First-principles data

Compound; Symmetry; Case; Theory; Remark; E_stored (relaxed defect configuration) [eV]
SiC; F-43m, no. 216; recoil event initiated on the carbon sublattice, primary knock-on atom with 4 bonds to Si, given 18.8 eV of kinetic energy roughly 3° from [100], 52° from head-on with a bonded neighbor, aimed 0.2 Å wide of the C atom 4.3 Å ahead, one 184-atom simulation at 0 K; PBEsol on r2SCAN geometries; not checked against measurements; 10.49